Calculated properties

| compound | symmetry | system | method | remark | result |
|---|---|---|---|---|---|
| Nb-V-Mo-Al compound NbVMoAl | Ama2, #40 | - | DFT (LDA) | - | calculated bandgap energy 0.0 eV |
| barium bismuth iodide Ba4BiI5 | Immm, #71 | neutral Ba vacancy defect (7-fold site), 30-atom supercell, elemental reference states | DFT-PBEsol | - | defect formation enthalpy ΔHf 4.2 eV |
| Hf-Pd-Cu compound Hf4PdCu | P4/mmm, #123 | - | PET-MAD-S 1.6 (machine-learned potential) | - | bulk modulus B0 116 GPa |
| B-V2O5 | C2/c, #15 | Re incorporated on the vanadium sublattice, substitution level 1/8 | AM05+U | - | net μ_spin per cell 2 Bohr magnetons; maximum site-projected spin moment 0.912 Bohr magnetons |
| V-Cr compound V3Cr5 | P4/mmm, #123 | - | PET-OMat-S (machine-learned potential) | - | elastic tensor component C44 47.47 GPa; VRH Poisson's ratio 0.352; polycrystalline P-wave velocity 6.609 km s⁻¹; shear sound speed (polycrystalline) 3.155 km s⁻¹; elastic Debye temperature θD 459.7 K |
| NaHClBr(010) surface | Cm, #8 | d_slab = 6.6 Å | PET-OMAD-S (machine-learned potential) | - | specific surface energy 0.1 J/m2 |
| Mn-Ag-Al compound MnAgAl2 | P4/mmm, #123 | neutral Mn-on-Ag antisite defect, supercell of 32 atoms | HISS | - | electronic density of states near the Fermi level (within about 0.4 eV) 0.248 states/eV per atom; spin polarization around the Fermi energy -8.64 %; net μ_spin per cell 31.1 Bohr magnetons; maximum site-projected spin moment 4.335 Bohr magnetons |
| Ba-Al-Sn compound Ba3Al2Sn2 | Immm, #71 | (100) facet, d_slab = 9.1 Å | DFT-HSE06 | - | calculated bandgap energy 0.0 eV |
| yttrium lutetium silicide Y3LuSi4 | Cm, #8 | - | DFT-PBEsol | - | electronic density of states near the Fermi level (within about 0.4 eV) 0.565 states/eV per atom; Hill shear modulus 66.89 GPa; Young's modulus (Voigt–Reuss–Hill average) 162.1 GPa; highest Γ-point phonon frequency of the simulation cell 379.0 1/cm; VRH Poisson's ratio 0.212; polycrystalline P-wave velocity 5.738 km s⁻¹ |
| Mn2GeBr6 | C2/m, #12 | - | HISS | - | magnetic moment 1.1 μB per atom |
| scandium iridium oxide ScIrO4 | P21/c, #14 | (001) facet, d_slab = 10.6 Å | DFT-r2SCAN | - | specific surface energy 1.4 J/m2 |
| In2AlNP2(010) surface | Imm2, #44 | d_slab = 9.8 Å | DFT-HSE06 | - | E_vac − E_VBM 4.9 eV |
| Pd-Ni compound PdNi3 | R-3m, #166 | (11-20) facet, d_slab = 3.9 Å | DFT (LDA) | - | WF 4.6 eV |
| Ca-Pt-Al compound CaPtAl | Pbcm, #57 | neutral Pt-on-Al antisite defect, 24-atom supercell, elemental reference states | PET-MAD-S 1.6 (machine-learned potential) | - | defect formation enthalpy ΔHf 0.3 eV |
| Ba-Au compound Ba3Au | Cmcm, #63 | (110) facet, d_slab = 4.2 Å | DFT-PBEsol | - | WF 2.4 eV |
| Zn-Ga-Al compound ZnGa8Al2 | Cmmm, #65 | Pb incorporated on the Al sublattice, substitution level 1/6 | DFT-r2SCAN | doubtful: the cells may differ in a second way, such as a distortion that only some of them made, so their differences needn't come from the stated change | electronic density of states near the Fermi level (within about 0.4 eV) 0.337 states/eV per atom |
| Ti-W-In compound Ti4WIn3 | P4/mmm, #123 | neutral W-on-Ti antisite defect (12-fold site), 32-atom supercell, elemental reference states | DFT-HSE06 | doubtful: it includes the strain energy of another functional's geometry | defect formation enthalpy ΔHf 2.1 eV |
| Al3PAsSb | P1, #1 | Zn incorporated on the Al sublattice (site 6 of 6), substitution level 1/24 | HSE06+SOC | doubtful: the cells may be in different spin or electronic states, so their differences needn't come from the stated change | calculated widest band gap in the vicinity of the Fermi level 0.527 eV |
| NbS2F2 | P-1, #2 | - | r2SCAN+D3(BJ)-ATM+SOC | - | mean atomic volume 17 A^3/atom |
| mercury zinc sulfide HgZn2S3 | - | (11-20) slab, ~8 Å thick, indexed on the ordered crystal's axes, outermost S replaced by Te | DFT-PBEsol | - | E_vac − E_VBM 5.6 eV |
| tetragonal YC2(001) surface | I4/mmm, #139 | d_slab = 6.1 Å | DFT (LDA) | - | electronic density of states near the Fermi level (within about 0.2 eV) 0.300 states/eV per atom |
| Zr-Ta-Nb compound ZrTa2Nb3 | P4/mmm, #123 | - | DFT-PBEsol | - | bulk modulus B0 162 GPa |
| SrCo2N2 | I4/mcm | (100) surface, 9.0 Å film | DFT-r2SCAN | - | specific surface energy 2.1 J/m2 |
| ordered Ga0.5Al0.5P0.5Sb0.5 | P3m1, #156 | - | DFT (LDA) | - | calculated highest occupied to lowest unoccupied eigenvalue gap 0.000 eV |
| Pt-Ag-Cu compound Pt2AgCu4 | R3m, #160 | (11-20) facet, d_slab = 5.4 Å | DFT-PBEsol | - | WF 4.7 eV |
| HfTiNiSi2 | Pmc21 | - | DFT-r2SCAN | - | ρ 7.742 g/cm³; average nearest-neighbor distance ⟨dNN⟩ 2.432 Å; cell parameter a 3.972 Å; unit-cell parameter b 6.067 Å; lattice parameter c 6.075 Å; average bond length from Ti to its 15 closest atoms 2.909 Å |
| Pd2Si | P31m | Li substituting for Pd (4-fold site), 1 in 18 | HSEsol | - | electronic density of states near the Fermi level (within about 0.4 eV) 0.143 states/eV per atom |
| magnesium hafnium carbide MgHf2C | R3m, #160 | (11-20) facet, d_slab = 6.5 Å | DFT-r2SCAN | - | electronic density of states near the Fermi level (within about 0.2 eV) 0.626 states/eV per atom |
| scandium silver sulfide Sc5AgS8 | F-43m, #216 | - | DFT-PBEsol | - | mean atomic volume 21 A^3/atom |
| scandium indium oxide Sc6In2O | Fm-3m, #225 | Cd incorporated on the In sublattice, substitution level 1/8 | DFT-r2SCAN | - | cell parameter a 8.971 Å; average nearest-neighbor distance at the 12-coordinate dopant site 3.170 Å; volumetric strain based on volume per atom -0.124 % |
| MgIn7 | Fm-3m | - | DFT (LDA) | doubtful | electronic density of states near the Fermi level (within about 0.4 eV) 0.521 states/eV per atom |
| cesium lithium antimonide Cs2LiSb | Cmcm, #63 | (010) facet, d_slab = 13.1 Å | HISS | - | electron affinity χ 2.3 eV |